Crystal & System & Method & Remark & IR band intensity per simulation cell (electric field along the surface normal) [km/mol] \\
\hline
(2×1) phase of H-covered Si(001) & band of the Ge-H stretch of GeH2 bonded to two Si (4 modes per cell) at the reacting site before the step H* + H* → H2(g) (with one atom from each of two neighbouring top atoms that aren't dimerised (GeH-H and GeH-H); each site atom also has an outer H), slab model with a cell area of 2.4 nm² & r2SCAN+rVV10 & not checked against measurements; this method's intensities are noisy on Si and Ge, and weak ones by twofold or more & 36 \\
amorphous SiO2 surface with 4.1 OH groups per nm² & band of the O-H stretch of hydrogen-bonded OH bonded to Hf and Si (one mode per cell) at the reacting site after the step O-H* + HfCl4 → O-HfCl3* + HCl, slab model with a cell area of 1.5 nm² & r2SCAN+rVV10 & not checked against measurements; one small patch, and a learned potential made the glass; the product may have lower forms & 94 \\